| formula | space group | case | theory | remark | hole conductivity effective mass (directional harmonic mean) [m0] |
|---|---|---|---|---|---|
| AlIn2P2As | P3m1 | - | r2SCAN | - | 0.195 |
| TiHfScNaO6 | F-43m | - | r2SCAN | doubtful | 1.122 |
| Ag3PS4 | I-42m | - | r2SCAN | doubtful | 0.752 |
| Mo4S7Se | P3m1 | at 1 GPa | optB88-vdW | - | 0.891 |